DFT results

| formula | space group | method | remark | result |
|---|---|---|---|---|
| ordered ZnS0.6Se0.4 | Cm | LDA | - | calculated energy band gap 1.46 eV |
| γ-titanium aluminide | P4/mmm | r²SCAN | - | average DOS within approximately ±0.2 eV of the Fermi level 0.781 states/eV per atom; average Fermi velocity 4.142 10⁵ m/s; direction-averaged Drude plasma frequency 5.002 eV; Drude ħω_p (ab-plane component) 5.187 eV; c-axis Drude plasma frequency 4.609 eV; mean ρ0 × λ over crystal directions 9.076 10⁻¹⁶ Ω m² |
| ZrS2 (zirconium disulfide) | P4_2/nmc | PBEsol | - | mean atomic volume 20.0 Å³/atom |
| Re3MoO12 | P4/mmm | RPBE | doubtful: it includes the strain energy of another functional's geometry | formation energy per atom -1.56 eV atom⁻¹ |